First-principles data

DFT-r2SCAN gives Hf3Ni2AuZn3 [P-62m, #189] a plasma energy of 3.71 eV, a √⟨v_F²⟩ of 3.85 ×10⁵ m/s, an electrical resistivity times electron MFP of 15.4 ×10⁻¹⁶ Ω m², a lowest Drude plasma frequency of 2.51 eV, a maximum plasma frequency of 5.35 eV and a resistivity × MFP along the best axis of 7.93 ×10⁻¹⁶ Ω m².

DFT-r2SCAN gives Y4AlSe2S [P2/m, #10] a plasma energy of 3.50 eV, a √⟨v_F²⟩ of 5.73 ×10⁵ m/s, an electrical resistivity times electron MFP of 24.6 ×10⁻¹⁶ Ω m², a lowest Drude plasma frequency of 3.16 eV, a maximum plasma frequency of 4.03 eV and a resistivity × MFP along the best axis of 20.3 ×10⁻¹⁶ Ω m².

DFT-r2SCAN gives ZrTiAs2 [P63mc, #186] a plasma energy of 2.57 eV, a √⟨v_F²⟩ of 3.40 ×10⁵ m/s, an electrical resistivity times electron MFP of 27.4 ×10⁻¹⁶ Ω m², a lowest Drude plasma frequency of 2.05 eV, a maximum plasma frequency of 2.80 eV and a resistivity × MFP along the best axis of 24.4 ×10⁻¹⁶ Ω m².

DFT-r2SCAN gives CrFeAl [I4mm] a plasma energy of 3.24 eV, a √⟨v_F²⟩ of 2.74 ×10⁵ m/s, an electrical resistivity times electron MFP of 13.7 ×10⁻¹⁶ Ω m², a lowest Drude plasma frequency of 2.67 eV, a maximum plasma frequency of 3.49 eV and a resistivity × MFP along the best axis of 11.5 ×10⁻¹⁶ Ω m².

DFT-r2SCAN predicts that Ti3NbIn2 [P4/mmm, #123] has a plasma energy of 3.14 eV, a √⟨v_F²⟩ of 3.65 ×10⁵ m/s, an electrical resistivity times electron MFP of 19.3 ×10⁻¹⁶ Ω m², a lowest Drude plasma frequency of 1.21 eV, a maximum plasma frequency of 3.75 eV and a resistivity × MFP along the best axis of 13.7 ×10⁻¹⁶ Ω m².

DFT-r2SCAN gives LiPa2Pt3 [C2/m] a plasma energy of 3.31 eV, a √⟨v_F²⟩ of 3.04 ×10⁵ m/s, an electrical resistivity times electron MFP of 14.9 ×10⁻¹⁶ Ω m², a lowest Drude plasma frequency of 2.60 eV, a maximum plasma frequency of 3.63 eV and a resistivity × MFP along the best axis of 12.7 ×10⁻¹⁶ Ω m².

DFT-r2SCAN gives Sc2SiSe [R-3m] a plasma energy of 2.68 eV, a √⟨v_F²⟩ of 5.82 ×10⁵ m/s, an electrical resistivity times electron MFP of 40.9 ×10⁻¹⁶ Ω m², a lowest Drude plasma frequency of 2.35 eV, a maximum plasma frequency of 2.82 eV and a resistivity × MFP along the best axis of 37.3 ×10⁻¹⁶ Ω m².

DFT-r2SCAN gives Zr3Rh2PdZnIn2 [Amm2, #38] a plasma energy of 3.05 eV, a √⟨v_F²⟩ of 3.23 ×10⁵ m/s, an electrical resistivity times electron MFP of 18.7 ×10⁻¹⁶ Ω m², a lowest Drude plasma frequency of 2.08 eV, a maximum plasma frequency of 4.34 eV and a resistivity × MFP along the best axis of 10.1 ×10⁻¹⁶ Ω m².

DFT-r2SCAN gives Zr2MoIn [P4/mmm, #123] a plasma energy of 3.88 eV, a √⟨v_F²⟩ of 4.65 ×10⁵ m/s, an electrical resistivity times electron MFP of 16.2 ×10⁻¹⁶ Ω m², a lowest Drude plasma frequency of 3.26 eV, a maximum plasma frequency of 4.15 eV and a resistivity × MFP along the best axis of 14.4 ×10⁻¹⁶ Ω m².

r2SCAN+rVV10 predicts that NiPdTaTe3 [P21/m, #11] has a plasma energy of 2.17 eV, a √⟨v_F²⟩ of 3.44 ×10⁵ m/s, an electrical resistivity times electron MFP of 39.7 ×10⁻¹⁶ Ω m², a lowest Drude plasma frequency of 0.70 eV, a maximum plasma frequency of 3.36 eV and a resistivity × MFP along the best axis of 17.6 ×10⁻¹⁶ Ω m².

DFT-r2SCAN predicts that Zr2AgAl2 [P4/mbm, #127] has a plasma energy of 2.61 eV, a √⟨v_F²⟩ of 3.96 ×10⁵ m/s, an electrical resistivity times electron MFP of 29.2 ×10⁻¹⁶ Ω m², a lowest Drude plasma frequency of 2.15 eV, a maximum plasma frequency of 3.35 eV and a resistivity × MFP along the best axis of 17.3 ×10⁻¹⁶ Ω m².

DFT-r2SCAN gives V4CuAuC2 [P-6m2, #187] a plasma energy of 3.99 eV, a √⟨v_F²⟩ of 3.24 ×10⁵ m/s, an electrical resistivity times electron MFP of 10.7 ×10⁻¹⁶ Ω m², a lowest Drude plasma frequency of 3.87 eV, a maximum plasma frequency of 4.21 eV and a resistivity × MFP along the best axis of 10.2 ×10⁻¹⁶ Ω m².

DFT-r2SCAN gives La2Pt4Ga3 [Cmce, #64] a plasma energy of 2.82 eV, a √⟨v_F²⟩ of 3.39 ×10⁵ m/s, an electrical resistivity times electron MFP of 23.0 ×10⁻¹⁶ Ω m², a lowest Drude plasma frequency of 2.45 eV, a maximum plasma frequency of 3.15 eV and a resistivity × MFP along the best axis of 18.6 ×10⁻¹⁶ Ω m².

r2SCAN+rVV10 predicts that V3S2 [I4/mmm, #139] has a plasma energy of 3.24 eV, a √⟨v_F²⟩ of 3.13 ×10⁵ m/s, an electrical resistivity times electron MFP of 15.8 ×10⁻¹⁶ Ω m², a lowest Drude plasma frequency of 1.13 eV, a maximum plasma frequency of 3.88 eV and a resistivity × MFP along the best axis of 11.1 ×10⁻¹⁶ Ω m².

DFT-r2SCAN gives MgRh4Ge6 [I-42m, #121] a plasma energy of 2.98 eV, a √⟨v_F²⟩ of 6.59 ×10⁵ m/s, an electrical resistivity times electron MFP of 37.5 ×10⁻¹⁶ Ω m², a lowest Drude plasma frequency of 1.79 eV, a maximum plasma frequency of 3.42 eV and a resistivity × MFP along the best axis of 28.6 ×10⁻¹⁶ Ω m².

r2SCAN+rVV10 predicts that LaPd2Bi2 [P21/m, #11] has a plasma energy of 3.61 eV, a √⟨v_F²⟩ of 5.26 ×10⁵ m/s, an electrical resistivity times electron MFP of 21.5 ×10⁻¹⁶ Ω m², a lowest Drude plasma frequency of 2.83 eV, a maximum plasma frequency of 4.09 eV and a resistivity × MFP along the best axis of 17.4 ×10⁻¹⁶ Ω m².